Calculated properties

orthorhombic Sn$_{2}$La (110) surface (Cmmm, no. 65), Sn-terminated, with La beneath
functional: r²SCAN
work function φ: 3.74 eV